Computed values

formula & case & method & remark & mean H-N ICOHP for added H bonded to 1 N [eV] & avg. H-N bond order from ICOBI, added H on 1 N \\
\hline
GaN(0001), with OH on three in four of the top Ga atoms and H2O on the rest, after adsorbing 3.8 HF per nm² & 1.05 nm² cell & r2SCAN+rVV10 & a rebuilt layer, which a real surface needn't reach; from a provisional projection; the polar slab has an unscreened field; the starting surface has a lower form & -9.27 & 0.85 \\